Calculated properties

| crystal | system | functional | remark | harmonic free energy of adsorption at 10 Pa (200 °C) [eV] | harmonic free energy of adsorption at 10 Pa (300 °C) [eV] | harmonic free energy of adsorption at 10 Pa (400 °C) [eV] |
|---|---|---|---|---|---|---|
| Al(CH3CH(CH2)CH3)2(acac) adsorbed on Al/Cu-terminated η2-CuAl(001) (axes b < c < a) | acac: acetylacetonate | rev-vdW-DF2 | this method missed its lab check on binding energies | -0.81 | -0.46 | -0.12 |